DFT results

Q: What does r2SCAN ΔSCF on r2SCAN+rVV10 geometries give for a surface Mo atom (bonded to 10 Mo, and to C and Ru of the adsorbate; 0.1 Å above the adsorbate-free surface's top heavy atom) beside intact adsorbed (benzene)(1,3-cyclohexadiene)ruthenium on bare Mo(110) surface (coverage 0.89 per nm²) (remark: its lab check passed, but had no case like this; partly dissociated, with a bond stretched by over 18%)?
A: The binding energy of the Mo 3d5/2 photoemission line (zero at the Fermi level, calibrated using one measured line) is 227.89 eV, the molybdenum 3d5/2 core-electron binding energy shift (ΔCEBE) from the same level in the substrate is -0.01 eV, the initial-state contribution to the Mo 3d5/2 core-level shift relative to the substrate peak is 0.04 eV and the final-state contribution to the Mo 3d5/2 core-level shift relative to the substrate peak is -0.05 eV.